Calculated properties

compound; symmetry; functional; remark; energy of mixing from Co3CuAl2 and Co3RuAl2 in the P4mm structure [meV/atom]
tetragonal Co6CuRuAl4; I4mm; PBEsol; doubtful: the cell and its end members may not have kept one structure; 17.45